[r²SCAN+rVV10] MgGa2Br8 (C2/c, no. 15): mean Bader charge (Mg) = 1.71 e, mean Bader charge (Ga) = 1.40 e, mean Bader charge (Br) = -0.56 e
[r²SCAN+U] ErMn2O5 (Pbam, no. 55): Curie Weiss temperature without 4f moments = 19 K
[DFT (r2SCAN)] HfTiPt6 (P4/mmm): absorption of a small sphere in water (400 to 700 nm) = 6.8 μm²/μm³, absorption of a small sphere in water (700 to 1350 nm) = 2.1 μm²/μm³
[DFT (r2SCAN)] Rh3S4 (Fd-3m): states at the Fermi level = 0.34 per eV per atom